Within DFT-r2SCAN, CuMg2V2O8 in P21/c is found to have a second-order elastic constant C11 of 221 GPa, a second-order elastic constant C12 of 98.4 GPa, a second-order elastic constant C13 of 75.3 GPa, a second-order elastic constant C22 of 215 GPa, a second-order elastic constant C23 of 63.8 GPa and a second-order elastic constant C33 of 139 GPa.

Within DFT-r2SCAN, Ca4Au3Zn in Pmm2 is found to have a second-order elastic constant C44 of 24.9 GPa, a second-order elastic constant C55 of 19.5 GPa and a second-order elastic constant C66 of 28.4 GPa.

MoCoRu2 in P4/mmm was studied in DFT-r2SCAN, where its second-order elastic constant C11 equals 362 GPa, its second-order elastic constant C12 equals 203 GPa, its second-order elastic constant C13 equals 209 GPa, its second-order elastic constant C33 equals 406 GPa, its second-order elastic constant C44 equals 195 GPa and its second-order elastic constant C66 equals 213 GPa.

Within DFT-r2SCAN, CaRuPdSi2 in I-4m2 is found to have a second-order elastic constant C11 of 237 GPa, a second-order elastic constant C12 of 101 GPa, a second-order elastic constant C13 of 72.2 GPa, a second-order elastic constant C33 of 194 GPa, a second-order elastic constant C44 of 75.7 GPa and a second-order elastic constant C66 of 116 GPa.

Within r2SCAN+rVV10, (N2H6)(C2O2N8) in P-1 is found to have a second-order elastic constant C11 of 67.0 GPa, a second-order elastic constant C12 of 29.3 GPa, a second-order elastic constant C13 of 13.5 GPa, a second-order elastic constant C22 of 34.9 GPa, a second-order elastic constant C23 of 2.1 GPa and a second-order elastic constant C33 of 66.5 GPa.

BaEr2O4 in Pnma was studied in DFT-r2SCAN, where its second-order elastic constant C11 equals 208 GPa, its second-order elastic constant C12 equals 74.3 GPa, its second-order elastic constant C13 equals 86.4 GPa, its second-order elastic constant C22 equals 278 GPa, its second-order elastic constant C23 equals 90.9 GPa and its second-order elastic constant C33 equals 218 GPa.

Within DFT-r2SCAN, L12 ThRh3 is found to have a second-order elastic constant C11 of 274 GPa, a second-order elastic constant C12 of 138 GPa and a second-order elastic constant C44 of 86.6 GPa.

Zr8Bi2S in C2/m was studied in DFT-r2SCAN, where its second-order elastic constant C44 equals 85.6 GPa, its second-order elastic constant C55 equals 42.0 GPa, its second-order elastic constant C66 equals 49.8 GPa, its second-order elastic constant C15 equals 7.1 GPa, its second-order elastic constant C25 equals -3.5 GPa and its second-order elastic constant C35 equals 6.7 GPa.

Within DFT-r2SCAN, Tb3NiGe2 in Pnma is found to have a second-order elastic constant C44 of 61.7 GPa, a second-order elastic constant C55 of 51.4 GPa and a second-order elastic constant C66 of 58.3 GPa.

Within r2SCAN+rVV10, LiEuSb in Pnma is found to have a second-order elastic constant C44 of 40.3 GPa, a second-order elastic constant C55 of 33.4 GPa and a second-order elastic constant C66 of 38.9 GPa.

Ca4AuSnN2 in Amm2 was studied in DFT-r2SCAN, where its second-order elastic constant C44 equals 28.9 GPa, its second-order elastic constant C55 equals 20.9 GPa and its second-order elastic constant C66 equals 30.3 GPa.

Within r2SCAN+rVV10, C9H16ClCuNO8 in P-1 is found to have a second-order elastic constant C45 of 0.6 GPa, a second-order elastic constant C46 of 0.0 GPa and a second-order elastic constant C56 of -0.7 GPa.

ordered Mg0.5Zn0.5Pt in P4/mmm was studied in DFT-r2SCAN, where its second-order elastic constant C11 equals 244 GPa, its second-order elastic constant C12 equals 129 GPa, its second-order elastic constant C13 equals 138 GPa, its second-order elastic constant C33 equals 200 GPa, its second-order elastic constant C44 equals 84.2 GPa and its second-order elastic constant C66 equals 107 GPa.

Sn5Te6 in C2/m was studied in r2SCAN+rVV10, where its second-order elastic constant C11 equals 62.5 GPa, its second-order elastic constant C12 equals 24.2 GPa, its second-order elastic constant C13 equals 31.2 GPa, its second-order elastic constant C22 equals 59.6 GPa, its second-order elastic constant C23 equals 29.6 GPa and its second-order elastic constant C33 equals 53.9 GPa.

Within r2SCAN+rVV10, La10Ga5Cl4 in I4/mcm is found to have a second-order elastic constant C11 of 87.7 GPa, a second-order elastic constant C12 of 28.9 GPa, a second-order elastic constant C13 of 30.3 GPa, a second-order elastic constant C33 of 79.0 GPa, a second-order elastic constant C44 of 13.6 GPa and a second-order elastic constant C66 of 31.0 GPa.

Fe3Co in I4/mmm was studied in DFT-r2SCAN, where its second-order elastic constant C11 equals 347 GPa, its second-order elastic constant C12 equals 96.6 GPa, its second-order elastic constant C13 equals 151 GPa, its second-order elastic constant C33 equals 302 GPa, its second-order elastic constant C44 equals 133 GPa and its second-order elastic constant C66 equals 73.9 GPa.